r2SCAN meta-GGA gives carbon at an interstitial site adjacent to nitrogen at an interstitial site (C_i–N_i) in Si (silicon) (charge 0, Cs symmetry, local vibrational mode: the highest of 6, shared by the defect's N and C) a kinetic energy distribution (KED) fraction for the C atom in the defect of 0.66, a kinetic energy distribution (KED) fraction for the N atom in the defect of 0.23, a squared amplitude of the normalized mass-weighted eigenvector on a Si atom 1.79 Å from the defect C of 0.06, a squared amplitude of the normalized mass-weighted eigenvector on a Si atom 1.72 Å from the defect N of 0.02 and a tilt of the defect C atom's oscillation direction away from ⟨111⟩ of 15 degrees.
r2SCAN+rVV10 gives H2O adsorbed on hydroxylated monoclinic ZrO2(-111), with 2.3 terminal OH, 2.3 bridging OH and 2.3 H2O per nm² (coverage 0.75 per nm², intact) (remark: not checked against measurements) an adsorption energy (negative if bound) of -1.06 eV.